SiMe3(OH) adsorbed on bare NiSi(010), in the setting Pnma, whose b is the shortest axis, coverage 0.89 per nm², intact | vdW-DF2 (remark: the thin slab distorts; the surface is metastable, as it has a lower form) | minimum O-Si distance between adsorbate O and surface Si 1.92 Å